{"compound": "hexagonal Re3N", "space_group": "P-6m2", "method": "r2SCAN meta-GGA", "E_f [eV atom⁻¹]": -0.10}
{"compound": "orthorhombic ordered Ta0.5Nb0.5WO4", "space_group": "Cmm2", "method": "GGA-PBEsol", "E_f [eV atom⁻¹]": -2.33}
{"compound": "WIrO4", "space_group": "P21/c", "method": "GGA-PBEsol", "remark": "doubtful: it includes the strain energy of another functional's geometry", "E_f [eV atom⁻¹]": -1.41}
{"compound": "orthorhombic CuAuLa2Se4", "space_group": "Pma2", "method": "r2SCAN+D4", "remark": "doubtful: it includes the strain energy of another functional's geometry", "E_f [eV atom⁻¹]": -1.51}
{"compound": "monoclinic W2NbS6", "space_group": "Cm", "system": "two-dimensional structure, 1 layer", "method": "rev-vdW-DF2", "remark": "doubtful: it includes the strain energy of another functional's geometry", "E_f [eV atom⁻¹]": -0.98}
{"compound": "cubic SnPtMgLi", "space_group": "F-43m", "method": "GGA-PBEsol", "E_f [eV atom⁻¹]": -0.69}
{"compound": "orthorhombic ordered Hf0.5Zr0.25Ti0.25NBr", "space_group": "Fmm2", "system": "two-dimensional structure, 1 layer", "method": "MACE-MPA-0+D3(BJ) (machine-learned potential)", "E_f [eV atom⁻¹]": -1.75}
{"compound": "rhombohedral NiCoVSi3", "space_group": "R3m", "method": "DFT-LDA", "remark": "doubtful: it includes the strain energy of another functional's geometry", "E_f [eV atom⁻¹]": -0.52}
{"compound": "InGaAl2O6", "space_group": "Cm", "method": "GGA-PBEsol", "E_f [eV atom⁻¹]": -2.41}
{"compound": "CoPtGeSi", "space_group": "Pmc21", "method": "GGA-PBEsol", "E_f [eV atom⁻¹]": -0.55}
{"compound": "cubic ordered InSb0.75P0.25", "space_group": "P-43m", "method": "DFT-LDA", "E_f [eV atom⁻¹]": -0.10}
{"compound": "orthorhombic CrTiCuS4", "space_group": "Imma", "method": "GGA-PBEsol", "E_f [eV atom⁻¹]": -0.95}
{"compound": "tetragonal PbSbO2Br", "space_group": "I4mm", "method": "RPBE", "E_f [eV atom⁻¹]": -1.04}
{"compound": "hexagonal Li9Ge4", "space_group": "P63/mmc", "method": "PW91", "E_f [eV atom⁻¹]": -0.38}
{"compound": "monoclinic MoTaS4", "space_group": "Pm", "system": "two-dimensional structure, 1 layer", "method": "PET-OMat-S (machine-learned potential)", "remark": "doubtful: it includes the strain energy of another functional's geometry", "E_f [eV atom⁻¹]": -0.97}
{"compound": "Ti2V2Si3Ge", "space_group": "Fmm2", "method": "TPSS", "remark": "doubtful: it includes the strain energy of another functional's geometry", "E_f [eV atom⁻¹]": -0.44}